Calculated properties

polar tetragonal (P4mm) KNbO3(001) slab between the (001) faces of two short-circuited vanadium electrodes, 16 cation planes thick, ending in NbO2 below and KO above, bcc V strained to fit the film, abrupt single-domain model, polarized away from the top interface, reached by spontaneous reversal from the opposite polarity, at the interface that the polarization points away from; r²SCAN+rVV10 (remark: not checked against measurements; the electrode is strained by up to 5.8%); areal density of contacts from the film's O to the electrode's V: 6.3 per nm²; shortest length of contacts from the film's O to the electrode's V: 1.75 Å; mean length of contacts from the film's O to the electrode's V: 1.75 Å; areal density of contacts from the film's K to the electrode's V: 31.7 per nm²; shortest length of contacts from the film's K to the electrode's V: 2.75 Å; mean length of contacts from the film's K to the electrode's V: 3.41 Å